First-principles data

1. orthorhombic ordered Mg0.5Zn0.5La2N2 [Cmmm]: r²SCAN mean interatomic distance between zinc and its 2 nearest neighbouring atoms 2.060 angstrom